r²SCAN run on Ni3PtAl4 in P4/mmm, No. 123 finished: Ni 3d projected DOS at the Fermi level (states/eV per Ni atom) = 0.44, Pt 5d projected DOS at the Fermi level (states/eV per Pt atom) = 0.40, Al 3p projected DOS at the Fermi level (states/eV per Al atom) = 0.24
r²SCAN run on ScMnGa in Imma, No. 74 finished: Sc 3d projected DOS at the Fermi level (states/eV per Sc atom) = 0.80, Mn 3d projected DOS at the Fermi level (states/eV per Mn atom) = 0.57, Ga 4s projected DOS at the Fermi level (states/eV per Ga atom) = 0.030, Ga 4p projected DOS at the Fermi level (states/eV per Ga atom) = 0.25
r2SCAN+rVV10 run on La5PdTe2 in Pbam finished: La 5d projected DOS at the Fermi level (states/eV per La atom) = 1.45, La 4f projected DOS at the Fermi level (states/eV per La atom) = 0.16, Pd 4d projected DOS at the Fermi level (states/eV per Pd atom) = 0.35, Te 5s projected DOS at the Fermi level (states/eV per Te atom) = 0.010, Te 5p projected DOS at the Fermi level (states/eV per Te atom) = 0.081
r²SCAN run on La4Cu3Ag in Pmm2, No. 25 finished: La 5d projected DOS at the Fermi level (states/eV per La atom) = 1.07, La 4f projected DOS at the Fermi level (states/eV per La atom) = 0.11, Cu 3d projected DOS at the Fermi level (states/eV per Cu atom) = 0.066, Ag 4d projected DOS at the Fermi level (states/eV per Ag atom) = 0.041
r²SCAN run on Ca3Mg3Ga8 in Immm, No. 71 finished: Ca 3d projected DOS at the Fermi level (states/eV per Ca atom) = 0.28, Ga 4s projected DOS at the Fermi level (states/eV per Ga atom) = 0.048, Ga 4p projected DOS at the Fermi level (states/eV per Ga atom) = 0.28
r²SCAN run on YZn5 in P6/mmm, No. 191 finished: Y 4d projected DOS at the Fermi level (states/eV per Y atom) = 0.83, Zn 3d projected DOS at the Fermi level (states/eV per Zn atom) = 0.007
r²SCAN run on La3Ag2Al4 in C2/m, No. 12 finished: La 5d projected DOS at the Fermi level (states/eV per La atom) = 1.07, La 4f projected DOS at the Fermi level (states/eV per La atom) = 0.075, Ag 4d projected DOS at the Fermi level (states/eV per Ag atom) = 0.059, Al 3p projected DOS at the Fermi level (states/eV per Al atom) = 0.28
r²SCAN run on Ta4Co2C in Fd-3m, No. 227 finished: Ta 5d projected DOS at the Fermi level (states/eV per Ta atom) = 0.49, Co 3d projected DOS at the Fermi level (states/eV per Co atom) = 0.85, C 2p projected DOS at the Fermi level (states/eV per C atom) = 0.087
r²SCAN run on Rh2MnSb in I4/mmm, No. 139 finished: Rh 4d projected DOS at the Fermi level (states/eV per Rh atom) = 0.32, Mn 3d projected DOS at the Fermi level (states/eV per Mn atom) = 0.23, Sb 5s projected DOS at the Fermi level (states/eV per Sb atom) = 0.029, Sb 5p projected DOS at the Fermi level (states/eV per Sb atom) = 0.25
r²SCAN run on Ca3AgGa2 in P4/mmm, No. 123 finished: Ca 3d projected DOS at the Fermi level (states/eV per Ca atom) = 0.38, Ag 4d projected DOS at the Fermi level (states/eV per Ag atom) = 0.026, Ga 4s projected DOS at the Fermi level (states/eV per Ga atom) = 0.036, Ga 4p projected DOS at the Fermi level (states/eV per Ga atom) = 0.53
r²SCAN run on La2InGe2 in P4/mbm, No. 127 finished: La 5d projected DOS at the Fermi level (states/eV per La atom) = 0.61, La 4f projected DOS at the Fermi level (states/eV per La atom) = 0.077, In 5s projected DOS at the Fermi level (states/eV per In atom) = 0.19, In 5p projected DOS at the Fermi level (states/eV per In atom) = 0.24, Ge 4s projected DOS at the Fermi level (states/eV per Ge atom) = 0.040, Ge 4p projected DOS at the Fermi level (states/eV per Ge atom) = 0.20
r²SCAN run on hexagonal ErPdAl finished: Er 5d projected DOS at the Fermi level (states/eV per Er atom) = 0.82, Pd 4d projected DOS at the Fermi level (states/eV per Pd atom) = 0.19, Al 3p projected DOS at the Fermi level (states/eV per Al atom) = 0.64
r²SCAN run on FrAu in Cmcm finished: Au 5d projected DOS at the Fermi level (states/eV per Au atom) = 0.001
r²SCAN run on Ni4AuAl5 in P4/mmm, No. 123 finished: Ni 3d projected DOS at the Fermi level (states/eV per Ni atom) = 0.41, Au 5d projected DOS at the Fermi level (states/eV per Au atom) = 0.067, Al 3p projected DOS at the Fermi level (states/eV per Al atom) = 0.22
r²SCAN run on Ba3Ca4Ag4 in Immm, No. 71 finished: Ba 5d projected DOS at the Fermi level (states/eV per Ba atom) = 1.20, Ca 3d projected DOS at the Fermi level (states/eV per Ca atom) = 0.53, Ag 4d projected DOS at the Fermi level (states/eV per Ag atom) = 0.028
r²SCAN run on Ta2WMo8 in C2/m, No. 12 finished: Ta 5d projected DOS at the Fermi level (states/eV per Ta atom) = 0.35, W 5d projected DOS at the Fermi level (states/eV per W atom) = 0.30, Mo 4d projected DOS at the Fermi level (states/eV per Mo atom) = 0.40
r²SCAN run on LaMnOSe2 in C2/m, No. 12 finished: La 5d projected DOS at the Fermi level (states/eV per La atom) = 0.059, La 4f projected DOS at the Fermi level (states/eV per La atom) = 0.029, Mn 3d projected DOS at the Fermi level (states/eV per Mn atom) = 0.44, O 2p projected DOS at the Fermi level (states/eV per O atom) = 0.15, Se 4p projected DOS at the Fermi level (states/eV per Se atom) = 0.28
r²SCAN run on ordered Hf1.5Zr0.5Ge in Fmm2, No. 42 finished: Hf 5d projected DOS at the Fermi level (states/eV per Hf atom) = 0.52, Zr 4d projected DOS at the Fermi level (states/eV per Zr atom) = 0.51, Ge 4s projected DOS at the Fermi level (states/eV per Ge atom) = 0.011, Ge 4p projected DOS at the Fermi level (states/eV per Ge atom) = 0.091
r²SCAN run on Hf2In in I4/mmm finished: Hf 5d projected DOS at the Fermi level (states/eV per Hf atom) = 1.03, In 5s projected DOS at the Fermi level (states/eV per In atom) = 0.060, In 5p projected DOS at the Fermi level (states/eV per In atom) = 0.43
r²SCAN run on Ca2Rh12Si7 in P-6 finished: Ca 3d projected DOS at the Fermi level (states/eV per Ca atom) = 0.19, Rh 4d projected DOS at the Fermi level (states/eV per Rh atom) = 0.55, Si 3p projected DOS at the Fermi level (states/eV per Si atom) = 0.26
r²SCAN run on La2Ag3Zn2 in Cmcm, No. 63 finished: La 5d projected DOS at the Fermi level (states/eV per La atom) = 1.40, La 4f projected DOS at the Fermi level (states/eV per La atom) = 0.14, Ag 4d projected DOS at the Fermi level (states/eV per Ag atom) = 0.049, Zn 3d projected DOS at the Fermi level (states/eV per Zn atom) = 0.008
r2SCAN+rVV10 run on Ba3TiBi3 in Cmce, No. 64 finished: Ba 5d projected DOS at the Fermi level (states/eV per Ba atom) = 0.31, Ti 3d projected DOS at the Fermi level (states/eV per Ti atom) = 1.25, Bi 6s projected DOS at the Fermi level (states/eV per Bi atom) = 0.007, Bi 6p projected DOS at the Fermi level (states/eV per Bi atom) = 0.11
r²SCAN run on Ca2Ni3Ge2 in C2/m, No. 12 finished: Ca 3d projected DOS at the Fermi level (states/eV per Ca atom) = 0.23, Ni 3d projected DOS at the Fermi level (states/eV per Ni atom) = 0.52, Ge 4s projected DOS at the Fermi level (states/eV per Ge atom) = 0.017, Ge 4p projected DOS at the Fermi level (states/eV per Ge atom) = 0.41
r²SCAN run on V12IrGa3 in Pmmm, No. 47 finished: V 3d projected DOS at the Fermi level (states/eV per V atom) = 1.22, Ir 5d projected DOS at the Fermi level (states/eV per Ir atom) = 0.20, Ga 4s projected DOS at the Fermi level (states/eV per Ga atom) = 0.020, Ga 4p projected DOS at the Fermi level (states/eV per Ga atom) = 0.20
r²SCAN run on CaTa2Ir2 in I4/mmm finished: Ca 3d projected DOS at the Fermi level (states/eV per Ca atom) = 0.39, Ta 5d projected DOS at the Fermi level (states/eV per Ta atom) = 0.63, Ir 5d projected DOS at the Fermi level (states/eV per Ir atom) = 0.18
r²SCAN run on MgAg12In3 in P4/mmm finished: Ag 4d projected DOS at the Fermi level (states/eV per Ag atom) = 0.044, In 5s projected DOS at the Fermi level (states/eV per In atom) = 0.10, In 5p projected DOS at the Fermi level (states/eV per In atom) = 0.58
r2SCAN+rVV10 run on La4P3Te in P63/mmc finished: La 5d projected DOS at the Fermi level (states/eV per La atom) = 0.38, La 4f projected DOS at the Fermi level (states/eV per La atom) = 0.043, P 3p projected DOS at the Fermi level (states/eV per P atom) = 0.049, Te 5s projected DOS at the Fermi level (states/eV per Te atom) = 0.002, Te 5p projected DOS at the Fermi level (states/eV per Te atom) = 0.028
r²SCAN run on ErFe4Al9Si6 in P42/nmc, No. 137 finished: Er 5d projected DOS at the Fermi level (states/eV per Er atom) = 0.067, Fe 3d projected DOS at the Fermi level (states/eV per Fe atom) = 0.10, Al 3p projected DOS at the Fermi level (states/eV per Al atom) = 0.016, Si 3p projected DOS at the Fermi level (states/eV per Si atom) = 0.036
r²SCAN run on LaRh2Sn2 in I4/mmm, No. 139 finished: La 5d projected DOS at the Fermi level (states/eV per La atom) = 0.82, La 4f projected DOS at the Fermi level (states/eV per La atom) = 0.091, Rh 4d projected DOS at the Fermi level (states/eV per Rh atom) = 0.63, Sn 5s projected DOS at the Fermi level (states/eV per Sn atom) = 0.027, Sn 5p projected DOS at the Fermi level (states/eV per Sn atom) = 0.33
r2SCAN+U run on Sr2La3CoFe4O15 in R3m, No. 160 finished: Sr 4d projected DOS at the Fermi level (states/eV per Sr atom) = 0.001, La 5d projected DOS at the Fermi level (states/eV per La atom) = 0.001, La 4f projected DOS at the Fermi level (states/eV per La atom) = 0.001, Co 3d projected DOS at the Fermi level (states/eV per Co atom) = 0.039, Fe 3d projected DOS at the Fermi level (states/eV per Fe atom) = 0.053, O 2p projected DOS at the Fermi level (states/eV per O atom) = 0.051
r²SCAN run on Y6CP2Se3 in C2/m, No. 12 finished: Y 4d projected DOS at the Fermi level (states/eV per Y atom) = 0.51, C 2p projected DOS at the Fermi level (states/eV per C atom) = 0.072, P 3p projected DOS at the Fermi level (states/eV per P atom) = 0.069, Se 4p projected DOS at the Fermi level (states/eV per Se atom) = 0.069
r²SCAN run on RhAl6Si2 in P-62m, No. 189 finished: Rh 4d projected DOS at the Fermi level (states/eV per Rh atom) = 0.11, Al 3p projected DOS at the Fermi level (states/eV per Al atom) = 0.11, Si 3p projected DOS at the Fermi level (states/eV per Si atom) = 0.14